Calculated properties

Ca₂BiSbO₆ [C2/m] by DFT (PBEsol) => average electron effective mass 0.57 m_0
FeSi₂ [Cmce] by OFR2 => average electron effective mass 6.27 m_0
SbCl₅ [P2₁/c], at 3 GPa by r²SCAN+D4 (remark: doubtful) => average electron effective mass 2.30 m_0
Ga₅Sb₂AsS₃ [Pmm2] by TASK => average electron effective mass 0.25 m_0
BaTl₂Se₂O₈ [R-3m] by r2SCAN meta-GGA => average electron effective mass 0.60 m_0
AgBC₄PN₃ [R3m], -1.2% uniaxial strain along [11-20] by r2SCAN meta-GGA (remark: doubtful) => average electron effective mass 3.06 m_0
ordered Cs₀.₅K₀.₅Te₀.₅Se₀.₅ [P3m1], +2.4% uniaxial strain along [11-20] by mTASK => average electron effective mass 0.48 m_0
Sc₃SbIn₂F₁₄ [Imm2], at 20 GPa by TASK => average electron effective mass 2.65 m_0
layered LiCrO₂, -1.6% uniaxial strain along [0001] by r2SCAN meta-GGA (remark: not the ground state) => average electron effective mass 1.17 m_0
SiO2 [P212121], +2% biaxial strain in the (010) plane by GLLB-SC => average electron effective mass 0.59 m_0 [observed: SiO2 (amorphous): electron mass = 0.5 m_e (film, tunnelling effective mass, thermally grown thin oxide, Fowler-Nordheim tunnelling)]
C₃₀H₁₂O₄ [P-1] by r²SCAN+D3(BJ) (remark: doubtful) => average electron effective mass 3.10 m_0
SNAS (Sr₃Al₃Si₂NbO₁₄) by HSE06 hybrid DFT (remark: doubtful) => average electron effective mass 2.51 m_0
LiIn5S4Se4 [P-42m], +1% uniaxial strain along [110] by r2SCAN meta-GGA => average electron effective mass 0.19 m_0
C₁₀H₆Cl₂N₂S₂ [P-1], at 2 GPa by optB88-vdW => average electron effective mass 0.89 m_0
ordered In₀.₂₅Ga₀.₇₅P [P3m1] by GAM => average electron effective mass 0.21 m_0
ordered ScTa₀.₅Nb₀.₅O₄ [Pnc2], at 4 GPa by DFT (PBEsol) => average electron effective mass 1.83 m_0
InAl4As4Sb [R3m], +1% biaxial strain in the (0001) plane, other dimensions held by r2SCAN meta-GGA => average electron effective mass 0.10 m_0
La₂PbI₂ [R-3m] by vdW-DF3-opt1 (remark: doubtful: the gap is so narrow that the bands may be inverted) => average electron effective mass 0.31 m_0
LaNbO₄ [I4₁/amd] by DFT (PBEsol) => average electron effective mass 1.10 m_0
Li₇TaO₆ [R3], +4.5% shear strain between [11-20] and [1-100] by r2SCAN meta-GGA (remark: doubtful) => average electron effective mass 2.92 m_0
C2H5O3Re [P21/c] by SG4 (remark: doubtful) => average electron effective mass 6.85 m_0
C₂₆H₁₀F₂N₄S₂ [P-1] by r²SCAN+D3(BJ) (remark: doubtful: the cell isn't fully relaxed) => average electron effective mass 1.40 m_0
ordered Sn₀.₆₂₅Ge₀.₃₇₅O [P4mm], +0.75% biaxial strain in the (001) plane by DFT-LDA (remark: doubtful: the gap is so narrow that the bands may be inverted) => average electron effective mass 0.25 m_0
K2H2Te [C2/c] by r2SCAN meta-GGA => average electron effective mass 0.50 m_0